First-principles data

[PBEsol] calcium-doped wurtzite ZnS (4.17% of cation sites), zero stress, one Zn46Ca2S48 special quasirandom structure (SQS), single-domain (remark: not checked against measurements): e33 = 0.28 C m⁻², e31 = -0.18 C m⁻², e15 = -0.12 C m⁻², e31,eff of a substrate-clamped thin film = -0.28 C m⁻²
[PBEsol] polar orthorhombic (Pca21) HfO2 with Y on 6.25% of the cation sites and H on 3.12% of the anion sites, σ = 0, Hf30Y2O62H2 SQS (one configuration), monodomain, direction 1 = longest axis, direction 3 = +P defined from the fluorite structure (remark: not checked against measurements): e33 = -1.28 C m⁻², e31 = -1.39 C m⁻², e32 = -1.35 C m⁻², e15 = -0.19 C m⁻², e24 = 0.63 C m⁻²
[PBEsol] wurtzite Al0.67Sc0.33N co-doped with Ca (4.17% of cation sites) and Hf (4.17% of cation sites), zero stress, one Al28Sc16Hf2Ca2N48 special quasirandom structure (SQS), single-domain (remark: not checked against measurements): e33 = 2.80 C m⁻², e31 = -0.75 C m⁻², e15 = -0.26 C m⁻², e31,eff of a substrate-clamped thin film = -2.99 C m⁻²
[r²SCAN] wurtzite GaN co-doped with Be (4.17% of cation sites) and Zr (4.17% of cation sites), zero stress, one Ga44Be2Zr2N48 special quasirandom structure (SQS), single-domain (remark: not checked against measurements): e33 = 0.80 C m⁻², e31 = -0.39 C m⁻², e15 = -0.26 C m⁻², e31,eff of a substrate-clamped thin film = -0.61 C m⁻²
[HSE06] polar orthorhombic (Pca21) ZrO2 with Y on 6.25% of the cation sites and Mo on 3.12% of the cation sites, stress-free, one quasi-random Zr29Y2MoO64 cell, single domain, axis 1 the long one and 3 along the polarization as counted from fluorite (remark: not checked against measurements): e33 = -1.59 C m⁻², e31 = -2.48 C m⁻², e32 = -2.04 C m⁻², e15 = -0.44 C m⁻², e24 = 0.53 C m⁻²
[r²SCAN+rVV10] polar orthorhombic (Pca21) Hf0.5Zr0.5O2 with Al on 6.25% of the cation sites and Ta on 6.25% of the cation sites, (001) film at 0% biaxial strain, one quasi-random Hf14Zr14Al2Ta2O64 cell, single domain, axis 1 the long one and 3 along the polarization as counted from fluorite (remark: not checked against measurements): e33 = -1.64 C m⁻², e31 = -2.33 C m⁻², e32 = -1.82 C m⁻², e15 = -0.39 C m⁻², e24 = 0.72 C m⁻²
[r²SCAN] wurtzite ZnO with Zr on 4.17% of the cation sites and compensating vacancies on 4.17% of the cation sites, stress-free, one quasi-random Zn44Zr2O48 cell, single domain (remark: not checked against measurements): e33 = 1.05 C m⁻², e31 = -0.59 C m⁻², e15 = -0.46 C m⁻², e31,eff of a substrate-clamped thin film = -1.23 C m⁻²
[r²SCAN+rVV10] wurtzite AlN co-doped with 25% Mg and 25% Zr on the cation sublattice, with the dopants restricted to every other basal plane, fully relaxed Al24Mg12Zr12N48 supercell, single-domain (remark: not checked against measurements): e33 = 2.09 C m⁻², e31 = -0.54 C m⁻², e15 = -0.41 C m⁻², e31,eff of a substrate-clamped thin film = -1.78 C m⁻²
[PBEsol] Pca2₁ HfO2 with 6.25% Tb on cation sites, compensated by vacancies on 1.56% of O sites, σ = 0, Hf30Tb2O63 SQS (one configuration), monodomain, direction 1 = longest axis, direction 3 = +P defined from the fluorite structure (remark: not checked against measurements): e33 = -1.31 C m⁻², e31 = -1.34 C m⁻², e32 = -1.37 C m⁻², e15 = -0.20 C m⁻², e24 = 0.65 C m⁻²
[r²SCAN] cadmium-doped wurtzite ZnO (25% of cation sites), single-domain (0001) epitaxial film, -3% biaxial strain, alloy modeled by one Zn36Cd12O48 SQS (remark: not checked against measurements): e33 = 1.01 C m⁻², e31 = -0.85 C m⁻², e15 = -0.66 C m⁻², e31,eff of a substrate-clamped thin film = -1.35 C m⁻²
[PBEsol] cation-codoped polar orthorhombic ZrO2 containing Ga (3.12% of cation sites) and V (3.12% of cation sites), σ = 0, Zr30GaVO64 SQS (one configuration), monodomain, direction 1 = longest axis, direction 3 = +P defined from the fluorite structure (remark: not checked against measurements): e33 = -1.75 C m⁻², e31 = -2.39 C m⁻², e32 = -2.11 C m⁻², e15 = -0.42 C m⁻², e24 = 0.87 C m⁻²
[r²SCAN+rVV10] wurtzite ZnO with Cd on 8.33% of the cation sites, (0001) film at +3% biaxial strain, one quasi-random Zn44Cd4O48 cell, single domain (remark: not checked against measurements): e33 = 1.90 C m⁻², e31 = -0.45 C m⁻², e15 = -0.41 C m⁻², e31,eff of a substrate-clamped thin film = -1.81 C m⁻²
[HSE06] Pca2₁ Hf0.25Zr0.75O2 with 6.25% Ga on cation sites, compensated by vacancies on 1.56% of O sites, σ = 0, Zr23Hf7Ga2O63 SQS (one configuration), monodomain, direction 1 = longest axis, direction 3 = +P defined from the fluorite structure (remark: not checked against measurements): e33 = -1.08 C m⁻², e31 = -1.77 C m⁻², e32 = -1.64 C m⁻², e15 = -0.31 C m⁻², e24 = 0.85 C m⁻²
[r²SCAN] polar orthorhombic (Pca21) Hf0.5Zr0.5O2 with Ti on 12.5% of the cation sites, (001) film at -2% biaxial strain, one quasi-random Hf14Zr14Ti4O64 cell, single domain, axis 1 the long one and 3 along the polarization as counted from fluorite (remark: not checked against measurements): e33 = -0.99 C m⁻², e31 = -2.13 C m⁻², e32 = -2.23 C m⁻², e15 = -0.32 C m⁻², e24 = 0.90 C m⁻²
[LDA] cation-codoped polar orthorhombic Hf0.5Zr0.5O2 containing Y (6.25% of cation sites) and P (6.25% of cation sites), σ = 0, Hf14Zr14Y2P2O64 SQS (one configuration), monodomain, direction 1 = longest axis, direction 3 = +P defined from the fluorite structure (remark: not checked against measurements; functionals disagree widely): e33 = -0.88 C m⁻²
[r²SCAN] Pca2₁ HfO2 with 6.25% Ba on cation sites, compensated by vacancies on 3.12% of O sites, ε_biax = 0%, (111) film, one Hf30Ba2O62 SQS, monodomain, axes: 1 long, 3 along P (P = 0 in fluorite) (remark: not checked against measurements): e33 = -1.37 C m⁻², e31 = -1.88 C m⁻², e32 = -1.84 C m⁻², e15 = -0.44 C m⁻², e24 = 0.41 C m⁻²
[r²SCAN+rVV10] polar orthorhombic (Pca21) HfO2 with S on 3.12% of the anion sites, stress-free, Hf32O62S2 cell, single domain, axis 1 the long one and 3 along the polarization as counted from fluorite (remark: not checked against measurements): e33 = -1.53 C m⁻², e31 = -1.38 C m⁻², e32 = -1.49 C m⁻², e15 = -0.20 C m⁻², e24 = 0.66 C m⁻²
[r²SCAN] polar orthorhombic (Pca21) Hf0.5Zr0.5O2 with La on 6.25% of the cation sites and Cl on 3.12% of the anion sites, σ = 0, Hf15Zr15La2O62Cl2 SQS (one configuration), monodomain, direction 1 = longest axis, direction 3 = +P defined from the fluorite structure (remark: not checked against measurements): e33 = -1.38 C m⁻², e31 = -1.93 C m⁻², e32 = -1.86 C m⁻², e15 = -0.30 C m⁻², e24 = 0.63 C m⁻²
[HSE06] Pca21-phase HfO2 doped with 3.12% Al and 3.12% Sc (cation-site basis) and containing 1.56% compensating O vacancies (O-site basis), σ = 0, Hf30AlScO63 SQS (one configuration), monodomain, direction 1 = longest axis, direction 3 = +P defined from the fluorite structure (remark: not checked against measurements): e33 = -1.43 C m⁻², e31 = -1.65 C m⁻², e32 = -1.28 C m⁻², e15 = -0.22 C m⁻², e24 = 0.52 C m⁻²
[HSE06] Sr-doped polar orthorhombic (Pca2_1) Hf0.5Zr0.5O2 with Sr on 3.12% of cation sites, compensating vacancies on 1.56% and uncompensated vacancies on 3.12% of the O sites, σ = 0, Zr16Hf15SrO61 SQS (one configuration), monodomain, direction 1 = longest axis, direction 3 = +P defined from the fluorite structure (remark: not checked against measurements): e33 = -1.00 C m⁻², e31 = -1.07 C m⁻², e32 = -1.18 C m⁻², e15 = 0.06 C m⁻², e24 = 0.68 C m⁻²
[r²SCAN] manganese-doped wurtzite ZnO (4.17% of cation sites), zero stress, one Zn46Mn2O48 special quasirandom structure (SQS), single-domain (remark: not checked against measurements; the gap is narrow, which makes responses unsure): e33 = 1.27 C m⁻², e31 = -0.64 C m⁻², e15 = -0.50 C m⁻², e31,eff of a substrate-clamped thin film = -1.30 C m⁻²
[LDA] cation-codoped polar orthorhombic ZrO2 containing Ge (6.25% of cation sites) and Ce (6.25% of cation sites), σ = 0, Zr28Ge2Ce2O64 SQS (one configuration), monodomain, direction 1 = longest axis, direction 3 = +P defined from the fluorite structure (remark: not checked against measurements): e33 = -3.02 C m⁻², e31 = -0.62 C m⁻², e32 = -2.62 C m⁻², e15 = -0.18 C m⁻², e24 = 1.36 C m⁻²
[PBEsol] polar orthorhombic (Pca21) Hf0.5Zr0.5O2 with La on 9.38% of the cation sites and V on 9.38% of the cation sites, stress-free, one quasi-random Hf13Zr13La3V3O64 cell, single domain, axis 1 the long one and 3 along the polarization as counted from fluorite (remark: not checked against measurements; the polar phase is strongly distorted; functionals disagree widely): e33 = -2.25 C m⁻²